Computed values

Within r2SCAN meta-GGA, Ge3MoN3 (space group P-6m2) is found to have a ΔEf of -0.15 eV atom⁻¹.
Hf12C7N4 (space group P3m1) was studied in r2SCAN meta-GGA, where its ΔEf equals -1.38 eV atom⁻¹.
ZnGa2As2 (space group P3m1) was studied in r2SCAN+rVV10, where its ΔEf equals -0.20 eV atom⁻¹.
Within HSE06 hybrid DFT, Cu2Ge3O8 (space group C2/m) is found to have a ΔEf of -1.35 eV atom⁻¹.
Within r2SCAN+rVV10, Ca8As5S (space group I-4) is found to have a ΔEf of -1.51 eV atom⁻¹.
Ca2Bi2(PO4)3Cl (space group P1) was studied in r2SCAN+rVV10, where its ΔEf equals -2.51 eV atom⁻¹.
Within r2SCAN meta-GGA, Al2MoO6 (space group Pbcm) is found to have a ΔEf of -2.67 eV atom⁻¹.
Within r2SCAN meta-GGA, InGe3N3 (space group P-3) is found to have a ΔEf of 0.05 eV atom⁻¹.
AuSnF3 (space group P2_1) was studied in r2SCAN+rVV10, where its ΔEf equals -2.06 eV atom⁻¹.
Ti3SiO8 (space group Pnn2) was studied in r2SCAN+U, where its ΔEf equals -3.17 eV atom⁻¹.
LaMn3AlN4 (space group P4_2/m) was studied in r2SCAN meta-GGA, where its ΔEf equals -1.00 eV atom⁻¹.
LaNiB (space group Pbca) was studied in r2SCAN meta-GGA, where its ΔEf equals -0.42 eV atom⁻¹.
SrLa2MnO6 (space group P2_1/m) was studied in r2SCAN+U, where its ΔEf equals -3.12 eV atom⁻¹.
Within r2SCAN meta-GGA, Au6AlSi (space group C2/c) is found to have a ΔEf of -0.10 eV atom⁻¹.
Hf2TiN4 (space group R-3m) was studied in r2SCAN meta-GGA, where its ΔEf equals -1.58 eV atom⁻¹.
Sr5CaRu3H18 (space group I-4m2) was studied in r2SCAN meta-GGA, where its ΔEf equals -0.70 eV atom⁻¹.